First-principles data

We ran r2SCAN+rVV10 on TaWTe4 (Pmn21) and found that its formation energy is -0.26 eV/atom.